## monoclinic Ga2O3, Be-on-Ga substitution complexed with H in an interstitial position (Be(Ga)–H(i)), charge +1, spin 1/2, on the Ga site with 4 O at a mean 1.84 Å, about C1 symmetry, nucleus: Ga with 6 O at 1.91 to 2.11 Å, 2.11 Å from the atom with the most spin
DFT-HSE06 results
nuclear quadrupole coupling constant (NQCC) of gallium-69: 15.8 MHz
η_EFG: 0.87
spin density integrated over the atom's Voronoi cell: -0.006 electrons
site-projected net spin of s character (PAW sphere): -0.002 electrons
atomic p spin population ρp (PAW sphere): -0.004 electrons
Nd↑ − Nd↓ in the atom's PAW sphere: -0.001 electrons

## wurtzite GaN [P63mc], Li on Ga's site next to interstitial Li, charge +1, spin 1, about Cs symmetry, nucleus: Ga with 4 N at 1.91 to 2.00 Å and 1 Li at 2.48 Å, 2.0 Å from the atom with the most spin
r2SCAN on HSE06 geometries results
nuclear quadrupole coupling constant (NQCC) of gallium-69: 23.4 MHz
spin density integrated over the atom's Voronoi cell: -0.003 electrons